Computed values

## Ta4Ge3P (space group C2)
PBEsol results
transverse speed of sound in a polycrystal: 2.362 km/s
elastic Debye temperature: 307.4 K

## GdCo2IrPt2 (space group Imma)
MACE-MPA-0 (machine-learned potential) results
transverse speed of sound in a polycrystal: 2.175 km/s
elastic Debye temperature: 284.5 K